| crystal | case | theory | remark | dissociation energy at 0 K [eV] |
|---|---|---|---|---|
| reaction Ni(CO)(PF3)⁺(g) → Ni(CO)⁺(g) + PF3(g) | - | ωB97M-V//ωB97X-D3(BJ) | not checked against measurements; far from the other functionals; the double hybrid and the other functionals disagree | 1.45 |
| gas-phase dissociation Mo(EtCp)2⁻ → Mo(EtCp) + EtCp⁻ | - | ωB97M-V//ωB97X-D3(BJ) | not checked against measurements | 4.36 |
| gas-phase dissociation FeCp(CO)⁻ → Fe(CO)⁻ + Cp | - | ωB97M-V//ωB97X-D3(BJ) | not checked against measurements; spin-contaminated | 3.69 |
| gas-phase dissociation MoO2(NEt2)⁺ → MoO2 + NEt2⁺ (rearranged) | - | ωB97M-V//ωB97X-D3(BJ) | not checked against measurements | 0.98 |
| gas-phase dissociation AlH3(NMe3)⁺ → AlH2(NMe3)⁺ + H | - | ωB97M-V//ωB97X-D3(BJ) | not checked against measurements | 0.31 |
| bond cleavage in gaseous BrF3⁻ yielding BrF2⁻ and a neutral F atom | - | ωB97M-V//ωB97X-D3(BJ) | not checked against measurements | 1.13 |
| gas-phase dissociation 4-MeOC6H4NH2⁺ → C7H7O⁺ (SMILES COc1cc[c]cc1) + NH2 | parent molecule: 4-methoxyaniline | ωB97M-V//ωB97X-D3(BJ) | not checked against measurements; a ground state's spin is unsure | 5.57 |
| gas-phase dissociation WCl5(OEt)⁻ → WCl4(OEt) + Cl⁻ | - | ωB97M-V//ωB97X-D3(BJ) | not checked against measurements; far from the other functionals | 2.47 |
| reaction SbH2(SiH3)⁺(g) → SbH2⁺(g) + SiH3(g) | - | ωB97M-V//ωB97X-D3(BJ) | not checked against measurements | 2.56 |
| the gas-phase dissociation BeMe⁻ → Be + CH3⁻ | - | ωB97M-V//ωB97X-D3(BJ) | not checked against measurements | 2.70 |
| gas-phase dissociation AlCpH2⁻ (rearranged) → AlH2 + Cp⁻ | - | ωB97M-V//ωB97X-D3(BJ) | not checked against measurements; the ion is at best metastable | 1.71 |
| gas-phase fragmentation of the WCl(NH2)⁻ anion to Cl⁻ and neutral W(NH2) | - | ωB97M-V//ωB97X-D3(BJ) | not checked against measurements; a ground state's spin is unsure | 2.30 |
| bond cleavage in gaseous PtOCl⁻ yielding PtCl⁻ and a neutral O atom | - | ωB97M-V//ωB97X-D3(BJ) | not checked against measurements | 5.14 |
| Br⁻ + OH dissociation channel of the weakly bound gas-phase adduct HOBr⁻ | - | ωB97M-V//ωB97X-D3(BJ) | not checked against measurements | 0.66 |
| reaction RuH(PF3)2⁺(g) → RuH(PF3)⁺(g) + PF3(g) | - | ωB97M-V//ωB97X-D3(BJ) | not checked against measurements | 2.14 |
| the gas-phase dissociation EtNH2⁺ → C2H5 + NH2⁺ | parent molecule: ethylamine | ωB97M-V//ωB97X-D3(BJ) | not checked against measurements | 5.98 |